Q: What does r²SCAN give for Ag4AuSnBiSb (space group I212121) (remark: doubtful: the cell and its end members may not have kept one structure)?
A: The excess enthalpy over a mechanical mixture of P-4m2 Ag4AuSnSb2 and P-4m2 Ag4AuSnBi2 is 0.880 meV per atom.

Task: estimate the rMS-RPBEl result for Ag8Au2Sn2BiSb3 (space group Fmm2) (remark: doubtful: it includes the strain energy of another functional's geometry).
Answer: excess enthalpy over a mechanical mixture of P-4m2 Ag4AuSnSb2 and P-4m2 Ag4AuSnBi2 0.683 meV per atom